PtMgSrGe<sub>2</sub> [I-4m2], +1.5% biaxial strain in the (001) plane by LDA → density of states within about 0.2 eV of the Fermi level 0.367 states/eV per atom
ZrAuGa [P63mc] by HSEsol → density of states within about 0.2 eV of the Fermi level 0.225 states/eV per atom
Hf<sub>2</sub>N<sub>2</sub>Se [P6<sub>3</sub>/mmc] by r2SCAN → hole mass (harmonic mean over directions) 0.421 m_e
HgAgLiSiSe<sub>3</sub>Te [P1] by r2SCAN → mean distance from Li to its 4 nearest neighbours 2.584 Å
chalcopyrite TlAgSe<sub>2</sub> [I-42d] by WC → calculated band gap 0.0 eV; vs expt.: TlAgSe2 (phase not stated): band gap 0.72 eV
AlTiRu [I4mm], +6.75% shear strain between [110] and [001] by LDA (VWN) → magnetic moment 0.0 μB per atom
Pt<sub>2</sub>FeMg [P4/mmm] by MACE-MPA-0 (machine-learned potential) → volume 15 Å³ per atom
Li4NCl [R-3m], +0.5% biaxial strain in the (0001) plane by PET-OMat-S (machine-learned potential) → volume 13 Å³ per atom
FeIr7 [Fm-3m], at 20 GPa by r2SCAN (remark: not the ground state) → spin polarisation near the Fermi level 1.69 %, largest spin moment on one atom 3.417 μB
Ga<sub>2</sub>Au<sub>3</sub>Ba [P6/mmm] by BEEF-vdW (remark: without LO-TO splitting) → highest zone-center phonon 153 cm⁻¹
HgCd<sub>2</sub>Mg<sub>2</sub>Se<sub>5</sub> [Imm2] by r2SCAN → calculated band gap 1.4 eV
Cu5Sn [P2/m] by PBEsol → volume 13 Å³ per atom